First-principles data

formula; symmetry; case; method; remark; result
reactant complex of the gas-phase abstraction TiCpCl3 + CH3 → TiCpCl2 + CH3Cl; -; doublet spin state; PBE0-D3(BJ)//ωB97X-D3(BJ); not checked against measurements; H − H(separated reactants) at 298 K -6.1 kJ mol⁻¹
vacuum-separated Hf0.5Zr0.5O2 (101) slab containing 8 cation planes and constructed from the non-centrosymmetric orthorhombic structure (space group Pca2_1); -; c as the polar axis, Hf layers alternating with Zr layers, 37 Å² surface cell with 1 H⁺ bound to the negative side and 1 NH2⁻ to the positive side; one-shot HSE06 on r2SCAN+rVV10 orbitals and geometries; not checked against measurements; "surface energy (mean of both faces, relative to the crystal and free NH3 at 0 K) 1.33 J m-2; energy measured from the monoclinic (P21/c) bulk and a reservoir of free NH3 at 0 K 449.0 meV per cation; E(parent bulk) − E(monoclinic P21/c bulk) 66.1 meV per cation; reaction energy relative to the bare film per pair of charges added to the surfaces, with uptake of NH3 (negative if favorable) -2.158 eV"
alpha-Al2O3; -; O self-interstitial, spin magnetic moments of 2 and 1 μB in charge states +2 and +1, respectively; HISS; "the same atoms are lower as another defect; the spin is unsure"; "ΔQ (+2/+1) 2.24 amu^½ Å; maximum atomic displacement between charge states +2 and +1 0.22 angstrom"
wurtzite AlN with Be on 4.17% of the cation sites and Si on 4.17% of the cation sites; -; stress-free, one quasi-random Al44Be2Si2N48 cell, single domain; GGA-PBEsol; not checked against measurements; "piezoelectric coefficient e33 1.55 C m⁻²; piezoelectric coefficient e31 -0.61 C m⁻²; piezoelectric coefficient e15 -0.31 C m⁻²; effective piezoelectric stress coefficient e31,f of a clamped film -1.07 C m⁻²"
restructured amorphous InGaZnO4 surface bearing OH groups following uptake of 5.2 HF per nm²; -; removal of one surface atom as InF3(g), 1.16 nm² slab cell; r2SCAN+rVV10; "not checked against measurements; a rebuilt layer, which a real surface needn't reach; an upper bound; one patch of a glass that a learned potential made"; removal energy at the easiest site found, with any ligands taken from the surface 4.86 eV
(Al_Hf, V_O) defect pair at the 180° domain wall parallel to (010) in the polar orthorhombic Pca2₁ phase of Hf0.5Zr0.5O2; -; with the tetragonal pattern reversed and the polar layers in register, which is locally Pbca, cations ordered in planes that alternate along c, charge +1, defect at (0, 0, 0) and (-0.25, -0.25, 0.25) of the non-polar parent's cell, 3-fold O site, one defect per 53 Å² of wall; r2SCAN on r2SCAN+rVV10 geometries; "not checked against measurements; uncorrected for its images' field, which can attract the wall"; "E_bind (defect–wall, positive when attractive) 0.039 eV; abs(E_domain 1 − E_domain 2) of the defect 0.001 eV"
CuAl; C2/m, no. 12; Al self-interstitial, lowest-energy non-dumbbell interstitial found, in an open site, β = 125°; r²SCAN; -; ΔV_rel, 100-site supercell 14.1 Å^3
the Σ11 (441)/(-2-25)[1-10] asymmetric tilt grain boundary in fcc Au; -; -; LAK + Landauer transport; "the same calculation in r2SCAN missed its lab check; a lower structure may exist; may depend on the cell's size"; "RA product 0.184 fΩ m²; mean reflection coefficient for electrons arriving from the (441) grain 15.2 %; mean reflection coefficient for electrons arriving from the (-2-25) grain 12.8 %; Landauer conductance divided by cross-sectional area 0.7613 ×10¹⁵ S/m²"
gold interstitial in amorphous As2Se3; -; q = +1, average of the lowest-energy sites of the cells; r²SCAN; "this method missed its lab check; a learned potential made the glass; the guest binds to a flaw of the glass in some cells"; shortest Au–X distance (X = any atom) 2.45 angstrom
gaseous B(allyl)Me2; -; name: (allyl)dimethylborane; ωB97M-V//ωB97X-D3(BJ); "not checked against measurements; the ion is at best metastable"; "adiabatic electron affinity Eea -0.68 eV; vertical detachment energy of the anion 1.32 eV"
amorphous SiO2 surface with Si-CH3 species at an areal density of 4.1 nm⁻²; -; "N atom (in a molecule with no bond to the surface; bonded to 2 N) of intact adsorbed benzotriazole, at a coverage of 0.69/nm²"; r2SCAN ΔSCF on r2SCAN+rVV10 geometries; "its lab check passed, but had no case like this; one small patch, and a learned potential made the glass"; N 1s XPS peak position on a binding-energy scale zeroed at the adsorbate-free surface's vacuum level and calibrated with one measured line 404.88 eV
amorphous Si3N4 film surface with NH2 and NH site densities of 4.3 and 4.3 nm⁻², respectively; -; "reaction [C4H7O2]* + Hf(NMe2)4 → NMe2* + [C4H7O2]Hf(NMe2)3 (Hf(NMe2)4 = tetrakis(dimethylamido)hafnium) at a full inhibitor layer of butanoic acid (bound by nPrCOOH + NH2* → C4H7O2* + NH3; 4.3 per nm²), 10 Pa gas pressure, 1.16 nm² cell"; transition-state theory on r2SCAN+rVV10; "not checked against measurements; from a constrained structure, not a true saddle; its edge-sharing tetrahedra may be unusually reactive; one patch of a glass that a learned potential made; the final products' energy is unknown; the slab has a lower form; with estimated vibrations"; "log10(r_net / s⁻¹) per site at 150 °C, competing reactions neglected -54.7; log10(r_net / s⁻¹) per site at 250 °C, competing reactions neglected -45.5; log10(r_net / s⁻¹) per site at 350 °C, competing reactions neglected -39.3"
an O vacancy near the interface of SiO2 on the polar faces of 4H-SiC; -; 0.4 Å into the amorphous SiO2 from interface 2, the C face, (000-1), of 4H-SiC against SiO2, total charge 0, reaction: Si-C + H2O → Si-OH + H-C; HSE; "one path at one site in one model; not checked against measurements"; "EIS − E(site⁰) − E(H2O, gas) 1.16 eV; ΔETS vs. neutral site + H2O(g) 1.35 eV; formation energy of the final state from the neutral site and gas-phase H2O -1.69 eV"
LaRu2Ge2; I4/mmm, no. 139; structure optimized with r2SCAN; r2SCAN + Boltzmann transport with a constant mean free path; not checked against measurements; "transverse orbital magnetoresistance Δρ/ρ at Bλ = 100 T nm (averaged over three axes) 0.52 %; transverse orbital magnetoresistance Δρ/ρ at Bλ = 1000 T nm (averaged over three axes) 19 %; longitudinal Lorentz-force magnetoresistance Δρ/ρ0 (three-axis mean, B × mean free path = 100 T nm) 0.15 %; longitudinal Lorentz-force magnetoresistance Δρ/ρ0 (three-axis mean, B × mean free path = 1000 T nm) 2.9 %"
amorphous In-Ga-Zn-O (In:Ga:Zn = 1:1:4); -; Zn atom (bonded to 5 O at 1.95 to 2.22 Å), undefected host, quenched structure no. 2; r²SCAN; "such values missed their lab check; a learned potential made the glass"; "⁶⁷Zn C_Q -11.5 MHz; η (EFG) 0.67"
amorphous In-Ga-Zn oxide (In:Ga:Zn = 2:1:2); -; "In atom (bonded to 6 O; 3.98 Å from the defect) at an O vacancy (charge 0; the missing O was bonded to 1 In, 1 Ga and 2 Zn; nearest metals Zn at 1.5 Å, Ga at 1.7 Å, In at 1.9 Å, Zn at 2.6 Å and Zn at 3.6 Å)"; HSE06 on r2SCAN geometries; "such values missed their lab check, which had only other elements; a learned potential made the glass"; C_Q(¹¹⁵In) 284 MHz
gas-phase dissociation La(OMe)3⁻ → La(OMe)2⁻ + OCH3; -; -; ωB97M-V//ωB97X-D3(BJ); not checked against measurements; E_diss at 0 K 4.33 eV
clean Mo(110); -; "reaction MoO2Cl2 → MoOCl2* + O* at a full inhibitor layer of hexafluoroacetylacetone (enol) (bound by Hhfac → C5HO2F6* + ½ H2; 2.6 per nm²), 10 Pa gas pressure, 1.54 nm² cell"; transition-state theory on optB88-vdW//r2SCAN+rVV10; "not checked against measurements; from a constrained structure, not a true saddle; other bonds change too; the inhibitors move aside, over an unknown barrier; the rate leaves out the wait in a deeper state, so may be far too fast; the top may be a constrained point on the way into the layer; with estimated vibrations"; "log10(r_net / s⁻¹) per site at 250 °C, competing reactions neglected -8.5; log10(r_net / s⁻¹) per site at 400 °C, competing reactions neglected -6.7; log10(r_net / s⁻¹) per site at 550 °C, competing reactions neglected -5.5"
NaSnS2; R-3m, no. 166; structure optimized with r2SCAN; LAK + Boltzmann transport with a constant mean free path; "the same calculation in r2SCAN missed its lab check; the lattice has imaginary phonons at 295 K in one or more functionals; a component's sign depends on the scattering that is assumed; so anisotropic that a polycrystal's value can lie far from the mean"; "ordinary low-field Hall coefficient RH for B ∥ a at 295 K (negative for electrons) 0.653 ×10⁻¹⁰ m³/C; RH (ordinary, B → 0, B ∥ c, T = 295 K, negative if electron-like) -3.69 ×10⁻¹⁰ m³/C; ordinary RH at 295 K (low-field limit, directional average, negative if electron-like) -0.794 ×10⁻¹⁰ m³/C"
gas-phase protolysis Si(CH3)3(N(CH3)2) + HCOOH → Si(CH3)2(N(CH3)2)(OCHO) + CH4; -; -; PW6B95-D3(BJ)//ωB97X-D3(BJ); -; enthalpy change from reactants to products at 298 K -124.0 kJ mol⁻¹
dissociative electron capture by gaseous BCl(AsH3) to form the BCl⁻ anion and neutral AsH3; -; -; r2SCAN-D4//ωB97X-D3(BJ); "not checked against measurements; the neutral has a lower form"; 0 K thermochemical threshold energy -0.12 eV
clean Cu(111); -; reaction H2 → H* + H* (dissociative adsorption), in-plane supercell area 0.88 nm²; r2SCAN+rVV10; this method missed its lab check on barriers; "activation energy with respect to the adsorbed reactant 0.37 eV; TS energy vs. separated reactants 0.33 eV; reverse barrier 0.68 eV; overall barrier height, largest energy difference between any state and a later, higher one 0.37 eV"
the aqueous cleavage of the Si-Si bond of Si(OH)3-SiH3 (a cluster model of silicon) by HF2⁻; -; 4 further explicit waters, etchant at 1 mol/L, associative path; r2SCAN-D4/SMD//B3LYP-D4; "this method missed its lab check; the change with temperature is unreliable"; log10 of the reaction rate per bond in 1/s from the Eyring equation at 80 °C with 1 M etchant 4.3
bixbyite In2O3; Ia-3, no. 206; Ru dopant on an In site, at the 8a Wyckoff position with 6 O nearest neighbours, average distance 2.18 Å; DD-RSH-CAM; "less sure for a partly filled d or f shell; the host's gap may be too wide"; "double donor level (2+/+) above Ev 1.99 eV; double donor level (2+/+) below Ec 1.69 eV; donor level (+/0) above Ev 3.09 eV; donor level (+/0) below Ec 0.59 eV"
the gas-phase oxidative addition MoCp(CO)(NO) + CH3OH → MoH(CH3O)Cp(CO)(NO); -; -; transition-state theory with Eckart tunneling on PW6B95-D3(BJ)//ωB97X-D3(BJ) (ωB97X-V for some structures); "the same calculation in ωB97M-V missed its lab check on rates; may be far slower at low pressure"; "log10 of the high-pressure-limit rate constant (cm³ molecule⁻¹ s⁻¹) at 100 °C -15.1; log10 of the high-pressure-limit rate constant (cm³ molecule⁻¹ s⁻¹) at 200 °C -15.1; log10 of the high-pressure-limit rate constant (cm³ molecule⁻¹ s⁻¹) at 300 °C -15.0; log10 of the high-pressure-limit rate constant (cm³ molecule⁻¹ s⁻¹) at 400 °C -14.9"
Rh2Si; Pnma, no. 62; Si-on-Rh antisite, Rh (4c), 1NN: Si, 2.47 Å; r2SCAN + dilute-defect thermodynamics; not checked against measurements; effective E_f of the defect in stoichiometric material at low T 2.81 eV
reaction Ti(N(CH3)2)(NH2)(Cp)* → Ti(HN(CH3)2)Cp(NH)* on N/Ti-terminated TiN(100); -; -; optB88-vdW//rev-vdW-DF2; this method puts whole depositions too far uphill; reaction energy at infinite separation of the adsorbed species 1.14 eV
amorphous SiBCN with 8% H (modelled as Si28B24N54C8H10); -; reaction Si-C + H2O → Si-OH + H-C of one molecule with one Si-C bond, mean over 3 typical bonds; r2SCAN+rVV10; "barely checked against measurements; the glass is a bond-switching model; this glass's gap and easiest reactions may be those of defects; probably about 0.2 eV too low, to judge by coupled cluster on molecules; many such bonds gave no path; at some sites the attacked bond doesn't fully break"; "transition-state energy relative to the gas-phase molecule and pristine glass 2.82 eV; barrier height from the molecule's lowest-energy configuration adjacent to the bond 1.89 eV"
Cl/Si(100)-(2×1) with Cl-Si-Si-Cl dimers; -; etch step (*Si)2(*SiCl)SiCl + MeOH(g) → (*Si)2(*SiCl)Si(OCH3) + HCl(g) (MeOH replacing Cl), A_cell = 1.18 nm²; r2SCAN+rVV10; -; "Si-O distance at the transition state (a bond that the reaction forms) 1.86 Å; Cl-H distance at the transition state (a bond that the reaction forms) 2.00 Å; oxygen–hydrogen separation in the transition state for the bond that breaks 1.00 angstrom; silicon–chlorine separation in the transition state for the bond that breaks 2.58 angstrom"
gaseous (cyclopentadienyl)trimethoxotitanium (TiCp(OMe)3); -; Ti atom (bonded to 3 O and 5 C), isolated molecule; r2SCAN+rVV10; -; "length of the shortest titanium–oxygen bond 1.81 angstrom; Ti-O bond length (max) 1.83 angstrom; length of the shortest titanium–carbon bond 2.38 angstrom; Ti-C bond length (max) 2.41 angstrom"
Mo2N; I41/amd, no. 141; vacancy-mediated migration of Al, substitutional on the Mo site, paired with V_Mo; PBEsol on r2SCAN geometries; "not checked against measurements; the host's order may not be its lowest; the perfect host can distort, which makes this less sure; may not be converged with the cell's size"; impurity–vacancy binding energy (positive if attractive) 0.01 eV
Co; P63/mmc, no. 194; (0001) cleavage with Zn replacing Co atoms at the fracture plane, Zn coverage 4.78 atoms nm⁻² or 1 per 4 primitive 1×1 cells, no net cell charge, cleavage through a 1.98 Å interlayer gap; GGA-PBEsol; not checked against measurements; "change in the work of rigid separation from the pure host value, per zinc atom -0.66 eV; σ_max of the rigid traction–separation curve 33.3 GPa; relative shift of the maximum traction from the pure-crystal value -8.3 %"